1. Ru$_{2}$Ba$_{3}$O$_{9}$ [R$\bar{3}$c]: DFT (r2SCAN) plasma frequency 0.91 eV, root-mean-square Fermi velocity 0.99 ×10⁵ m/s, ρλ 63.3 ×10⁻¹⁶ Ω m², lowest Drude plasma frequency 0.51 eV, maximum Drude plasma frequency 1.41 eV, ρλ along the most favorable axis 29.4 ×10⁻¹⁶ Ω m²
2. Au$_{2}$Y$_{5}$ [C2/c]: DFT (r2SCAN) plasma frequency 1.46 eV, root-mean-square Fermi velocity 1.74 ×10⁵ m/s, ρλ 44.2 ×10⁻¹⁶ Ω m², lowest Drude plasma frequency 1.08 eV, maximum Drude plasma frequency 1.83 eV, ρλ along the most favorable axis 29.8 ×10⁻¹⁶ Ω m²
3. AgNiCa$_{2}$ [Amm2]: DFT (r2SCAN) plasma frequency 3.97 eV, root-mean-square Fermi velocity 5.90 ×10⁵ m/s, ρλ 19.3 ×10⁻¹⁶ Ω m², lowest Drude plasma frequency 3.17 eV, maximum Drude plasma frequency 4.94 eV, ρλ along the most favorable axis 12.9 ×10⁻¹⁶ Ω m²
4. RhRuScSi [F$\bar{4}$3m]: DFT (r2SCAN) plasma frequency 1.47 eV, root-mean-square Fermi velocity 3.65 ×10⁵ m/s, ρλ 98.2 ×10⁻¹⁶ Ω m²
5. ZrSc$_{4}$N$_{4}$ [I4/m]: DFT (r2SCAN) plasma frequency 3.26 eV, root-mean-square Fermi velocity 4.53 ×10⁵ m/s, ρλ 22.6 ×10⁻¹⁶ Ω m², lowest Drude plasma frequency 2.54 eV, maximum Drude plasma frequency 3.56 eV, ρλ along the most favorable axis 20.5 ×10⁻¹⁶ Ω m²
6. Zn$_{2}$PtCa [Cmcm]: DFT (r2SCAN) plasma frequency 4.81 eV, root-mean-square Fermi velocity 5.84 ×10⁵ m/s, ρλ 14.3 ×10⁻¹⁶ Ω m², lowest Drude plasma frequency 3.29 eV, maximum Drude plasma frequency 5.84 eV, ρλ along the most favorable axis 11.0 ×10⁻¹⁶ Ω m²
7. AlNb$_{2}$Zr [Cmcm]: DFT (r2SCAN) plasma frequency 4.48 eV, root-mean-square Fermi velocity 3.73 ×10⁵ m/s, ρλ 10.1 ×10⁻¹⁶ Ω m², lowest Drude plasma frequency 3.01 eV, maximum Drude plasma frequency 5.92 eV, ρλ along the most favorable axis 5.88 ×10⁻¹⁶ Ω m²
8. Rh$_{6}$MoSc [P4/mmm]: DFT (r2SCAN) plasma frequency 5.34 eV, root-mean-square Fermi velocity 5.38 ×10⁵ m/s, ρλ 9.85 ×10⁻¹⁶ Ω m², lowest Drude plasma frequency 4.85 eV, maximum Drude plasma frequency 5.57 eV, ρλ along the most favorable axis 9.20 ×10⁻¹⁶ Ω m²
9. VAg$_{2}$Se$_{4}$ [P$\bar{4}$2m]: r2SCAN+rVV10 plasma frequency 2.21 eV, root-mean-square Fermi velocity 3.16 ×10⁵ m/s, ρλ 33.1 ×10⁻¹⁶ Ω m², lowest Drude plasma frequency 2.08 eV, maximum Drude plasma frequency 2.27 eV, ρλ along the most favorable axis 32.1 ×10⁻¹⁶ Ω m²
10. BiInTaO6 [P42nm]: DFT (r2SCAN) plasma frequency 2.29 eV, root-mean-square Fermi velocity 3.78 ×10⁵ m/s, ρλ 35.8 ×10⁻¹⁶ Ω m², lowest Drude plasma frequency 0.78 eV, maximum Drude plasma frequency 2.76 eV, ρλ along the most favorable axis 24.9 ×10⁻¹⁶ Ω m²
11. ZrMnNi [Imma]: DFT (r2SCAN) plasma frequency 3.38 eV, root-mean-square Fermi velocity 2.98 ×10⁵ m/s, ρλ 14.6 ×10⁻¹⁶ Ω m², lowest Drude plasma frequency 3.22 eV, maximum Drude plasma frequency 3.58 eV, ρλ along the most favorable axis 13.0 ×10⁻¹⁶ Ω m²
12. Mn2VSe6 [C2/m]: r2SCAN+rVV10 plasma frequency 1.95 eV, root-mean-square Fermi velocity 3.07 ×10⁵ m/s, ρλ 43.1 ×10⁻¹⁶ Ω m², lowest Drude plasma frequency 1.15 eV, maximum Drude plasma frequency 2.31 eV, ρλ along the most favorable axis 30.4 ×10⁻¹⁶ Ω m²
13. auricupride (AuCu$_{3}$): DFT (r2SCAN) plasma frequency 7.58 eV, root-mean-square Fermi velocity 10.3 ×10⁵ m/s, ρλ 9.39 ×10⁻¹⁶ Ω m²
14. BiAu$_{2}$Ca$_{2}$ [P4/mbm]: r2SCAN+rVV10 plasma frequency 5.05 eV, root-mean-square Fermi velocity 8.90 ×10⁵ m/s, ρλ 18.1 ×10⁻¹⁶ Ω m², lowest Drude plasma frequency 4.22 eV, maximum Drude plasma frequency 6.38 eV, ρλ along the most favorable axis 12.5 ×10⁻¹⁶ Ω m²
15. Au$_{15}$Ag$_{2}$Ba$_{2}$ [R$\bar{3}$m]: DFT (r2SCAN) plasma frequency 3.83 eV, root-mean-square Fermi velocity 7.01 ×10⁵ m/s, ρλ 25.2 ×10⁻¹⁶ Ω m², lowest Drude plasma frequency 3.51 eV, maximum Drude plasma frequency 4.41 eV, ρλ along the most favorable axis 20.9 ×10⁻¹⁶ Ω m²
16. Ni$_{2}$PaCaP$_{2}$ [P$\bar{3}$m1]: DFT (r2SCAN) plasma frequency 1.94 eV, root-mean-square Fermi velocity 2.07 ×10⁵ m/s, ρλ 28.6 ×10⁻¹⁶ Ω m², lowest Drude plasma frequency 1.09 eV, maximum Drude plasma frequency 2.25 eV, ρλ along the most favorable axis 21.4 ×10⁻¹⁶ Ω m²